{"compound": "polar orthorhombic (Pca21) ZrO2 with Sb on 18.8% of the cation sites and compensating vacancies on 4.69% of the O sites", "system": "stress-free, one quasi-random Zr26Sb6O61 cell, single domain, axis 1 the long one and 3 along the polarization as counted from fluorite", "method": "HSE06", "remark": "not checked against measurements", "elastic constant C44 [GPa]": 74, "elastic constant C55 [GPa]": 31, "elastic constant C66 [GPa]": 86}
{"compound": "NiSi", "space_group": "Pnma", "system": "Al migration by the vacancy mechanism, on Si's site, paired with a vacancy of Si, axes b < a < c", "method": "r²SCAN", "remark": "not checked against measurements", "solute-vacancy binding energy (positive if they attract) [eV]": -0.06}
{"compound": "SiGe:Tl (F-43m, [Tl] = 1.5×10²¹ cm⁻³, 6.25% of the Si sublattice)", "system": "neutral dopants arranged periodically in an ordered alloy, fixed undoped r2SCAN cell, without spin-orbit interaction", "method": "LAK on r2SCAN geometries", "remark": "not checked against measurements", "theoretical band gap of the undoped host [eV]": 1.112}
{"compound": "SiO2 (amorphous, ordinary density, from bond switching)", "system": "one NH3 molecule", "method": "r2SCAN+rVV10", "remark": "not checked against measurements; the glass is a bond-switching model; in some cells a lower path may be missing", "barrier to permeation (highest point of the easiest path through the glass, relative to the free gas, median over 5 cells) [eV]": 0.36, "barrier to permeation with zero-point energy (highest point of the easiest path through the glass, relative to the free gas, median over 5 cells) [eV]": 0.50, "barrier to diffusion (highest point of the easiest path through the glass, relative to the lowest site, median over 5 cells) [eV]": 1.09, "barrier to diffusion with zero-point energy (highest point of the easiest path through the glass, relative to the lowest site, median over 5 cells) [eV]": 1.10}